{"compound": "Ca4MnS5", "space_group": "R-3m", "method": "r2SCAN+rVV10", "calculated least direct gap [eV]": 2.10}
{"compound": "CsAgH₂", "space_group": "I4̄2d", "method": "a fit to the RPA's screening (on r2SCAN's bands)", "inverse range of the screening [Å⁻¹]": 1.19}
{"compound": "Sm₂SiO₄Te", "space_group": "P4/nbm", "method": "PBE", "density [g/cm³]": 6.67, "energy above competing phases [meV/atom]": 143, "observed": "Sm2SiO4Te (orthorhombic): density = 6.986 g/cm³ (single crystal, calculated from X-ray cell)"}
{"compound": "KMnO4", "space_group": "I41/a", "method": "HSE06", "calculated band gap [eV]": 3.14}
{"compound": "TcClF₃", "space_group": "P4̄n2", "method": "a study of an altermagnet's splitting in HSE06 (with r2SCAN's k-mesh correction)", "remark": "from a coarse k-mesh", "mean altermagnetic splitting in HSE06 [eV]": 0.064}
{"compound": "PrMg₄Pd₂Pb", "space_group": "I4/mmm", "method": "r²SCAN", "remark": "4f moments left out; the magnetic order is undecided", "largest atomic moment [μB]": 0.25, "magnetisation [T]": 0.00, "size of the spin polarisation at Fermi level [%]": 0.0, "lead of parallel spins over the best other order [meV per magnetic atom]": -6.2}
{"compound": "KInS₂", "space_group": "R3̄m", "method": "HSE06", "calculated band gap [eV]": 3.01}
{"compound": "NaEuGaF6", "space_group": "P3", "method": "the learned potential PET-OMATPES, at its own relaxed structure and not DFT's", "volume in a learned potential, at its own relaxed structure [Å³ per atom]": 12.36, "formation energy in a learned potential, at its own relaxed structures [eV per atom]": -3.333, "energy above rivals in a learned potential, at its own relaxed structures [meV per atom]": 20}
{"compound": "RbScCr2O8", "space_group": "C2/m", "method": "r²SCAN", "energy of formation [eV per atom]": -2.37}
{"compound": "LiIrPb", "space_group": "Pnma", "method": "r²SCAN", "energy of formation [eV per atom]": -0.07}
{"compound": "Cs₂NiI₄", "space_group": "P4/mmm", "method": "HSE06", "calculated band gap [eV]": 2.00}
{"compound": "HoAu4", "space_group": "P21/m", "method": "PBE", "energy of formation [eV per atom]": -0.58}
{"compound": "Ac₄BiO₄Br", "space_group": "C2/m", "method": "r2SCANh", "net moment [μB per atom]": 0.00}
{"compound": "Zr₅GaSb₃", "space_group": "Cmcm", "method": "r²SCAN", "density [g/cm³]": 7.61, "energy above competing phases [meV/atom]": 119, "cohesive energy [eV/atom]": 5.08, "states at Fermi level [per eV per atom]": 0.35}
{"compound": "Co3Al3Cr2O12", "space_group": "P21", "method": "r2SCAN+U", "calculated least direct gap [eV]": 0.86}
{"compound": "NaV₂O₄", "space_group": "I4₁/amd", "method": "r²SCAN", "largest atomic moment [μB]": 1.19, "magnetisation [T]": 0.45, "size of the spin polarisation at Fermi level [%]": 100, "lead of parallel spins over the best other order [meV per magnetic atom]": 5}